Computed values

| Compound | Space group | Functional | Shifted branch-point energy relative to the conduction band minimum [eV] |
|---|---|---|---|
| rock-salt MgSe | Fm-3m | derived from HSE06 and from an estimate of the branch point (r2SCAN) | -0.915 |
| MgHgSn2P4 | I-4, no. 82 | derived from HSE06 and from an estimate of the branch point (r2SCAN) | -0.703 |